Calculated properties

When Ca<sub>6</sub>Si<sub>3</sub>O<sub>11</sub>(OH)<sub>2</sub> (P-1, triclinic) is calculated with r2SCAN, the mean electron mass is 0.55 m_e. We ran r2SCAN on WTeO<sub>6</sub> (R-3, rhombohedral) and found that its mean electron mass is 0.63 m_e. We ran r2SCAN+rVV10 on SrCaIn2Br6 (R3) and found that its mean electron mass is 1.30 m_e. We ran r2SCAN on NaBa<sub>4</sub>Re<sub>3</sub>O<sub>12</sub> (Im-3m, cubic) and found that its mean electron mass is 1.20 m_e. We ran r2SCAN on CuGa<sub>2</sub>O<sub>4</sub> (copper(II) gallate) (I4<sub>1</sub>/amd, tetragonal) and found that its mean electron mass is 3.30 m_e. We ran r2SCAN on PtScTaO6 (P42nm) and found that its mean electron mass is 0.71 m_e. We ran r2SCAN on LiY2NbO6 (P21/c) and found that its mean electron mass is 1.40 m_e. We ran r2SCAN on K<sub>3</sub>CdF<sub>7</sub> (Cm, monoclinic) and found that its mean electron mass is 19.00 m_e. When ordered CdSe<sub>0.75</sub>S<sub>0.25</sub> (Pmn2<sub>1</sub>, orthorhombic) is calculated with r2SCAN+rVV10, the mean electron mass is 0.12 m_e. When Sc<sub>2</sub>RhAl (F-43m, cubic) is calculated with r2SCAN, the mean electron mass is 1.60 m_e. We ran r2SCAN+rVV10 on SiH4Te (Amm2) and found that its mean electron mass is 0.58 m_e. We ran r2SCAN on Ba5Y2Al2ZrO13 (P63/mmc) and found that its mean electron mass is 1.00 m_e. We ran r2SCAN on TlSc(SO<sub>4</sub>)<sub>2</sub> (C2/m, monoclinic) and found that its mean electron mass is 3.60 m_e. We ran r2SCAN on RbAc(HF2)2F2 (C2/c) and found that its mean electron mass is 0.50 m_e. We ran r2SCAN+rVV10 on K2AgCaBr5 (Cmc21) and found that its mean electron mass is 0.37 m_e. When C21H12 (R3c) is calculated with r2SCAN+rVV10, the mean electron mass is 4.00 m_e.